Simulation summary

DFT (r2SCAN) run on amorphous In-Ga-Zn oxide (In:Ga:Zn = 3:2:1), O atom (bonded to 2 In, 1 Ga and 1 Zn; 2.96 Å from the defect) at interstitial H (charge -1; as H on metal; nearest metals Ga at 1.6 Å, Ga at 2.9 Å, In at 3.0 Å, Zn at 3.5 Å and Ga at 3.5 Å) (remark: not checked against measurements; a learned potential made the glass; usually not the lowest form at this charge; without the cell's charged background, about 0.2 eV higher per unit of positive charge; with the core hole its sign may differ) finished: initial-state O 1s binding-energy shift (relative to its element's mean in the defect-free film) = 0.28 eV, initial-state O 1s binding-energy shift (relative to the same atom without the defect) = 0.15 eV